Calculated properties

At the r2SCAN with HSE06 band edges level, Ca on Na's site in Na6MgS4 (space group P63mc) (site 6c at 0.47 0.53 0.33, in the growth that favours it most) shows a formation energy with Fermi level at valence band top (charge +1) of -2.22 eV and a formation energy with Fermi level at valence band top (charge 0) of 1.27 eV.
According to r2SCAN+U, the (010) surface of AlVW2O8 (space group P2/c) (ending in 4 O over AlV) has a surface energy of 1.22 J/m2.
According to r2SCAN with HSE06 band edges, Zn replacing In in Mg<sub>2</sub>InSbN<sub>4</sub> (space group Pmn2<sub>1</sub>) has a transition level above valence band (0/-1) of 0.80 eV and a transition level below conduction band (0/-1) of 1.45 eV.
According to r²SCAN, the dilute limit of Pd doping in η2-CuAl (space group C2/m) (remark: it replaces Cu) has a heat of solution at saturation of 0.15 eV and a change of volume of 4.3 Å³ per solute atom.
According to r2SCAN+rVV10, the (010) surface of Sc2Te3 (space group Immm) (ending in Sc2Te3 over Sc2Te3, from the bulk band edges) has an electron affinity of 4.52 eV.
At the r²SCAN level, the (10-10) surface of lanthanum niobium oxide (LaNb<sub>7</sub>O<sub>19</sub>) (space group P321) (terminated by 2 O, with O and 3 O beneath) shows a surface energy of 1.09 J/m2.
According to r²SCAN, a statistically disordered mixed crystal of MgMo<sub>x</sub>Cr<sub>1−x</sub>O<sub>4</sub> (x = 0.25) (space group C2/m) has a formation energy of -2.32 eV/atom.
At the r2SCAN+rVV10 level, the (101) surface of C<sub>11</sub>H<sub>18</sub>CdO<sub>10</sub> (space group P-1) (terminated by H (out of H<sub>3</sub>O), with H<sub>2</sub>O (out of H<sub>3</sub>O) and O beneath) shows an outer atoms move out from slab middle (H) of -0.59 Å.
According to r²SCAN, the (01-1) surface of zinc ultraphosphate (space group P-1) (terminated by O (out of 3 O), with 2 O (out of 3 O) and O beneath) has an outer atoms move out from slab middle (O) of -0.09 Å.
According to r2SCAN+rVV10, the (0001) surface of rhombohedral dibismuth triselenide (Se-terminated, with Bi beneath, from the bulk band edges) has an ionization energy of 5.73 eV.
At the HSE level, Sn replacing Sb in SbP<sub>5</sub>O<sub>14</sub> (space group Pnma) shows a transition level above valence band (+1/0) of 2.39 eV, a transition level below conduction band (+1/0) of 3.93 eV, a transition level above valence band (0/-1) of 2.66 eV and a transition level below conduction band (0/-1) of 3.66 eV.
At the HSE level, a missing Ba atom in barium strontium oxide (BaSrO<sub>2</sub>) (space group R-3m) shows a transition level above valence band (0/-2) of 0.76 eV and a transition level below conduction band (0/-2) of 3.24 eV.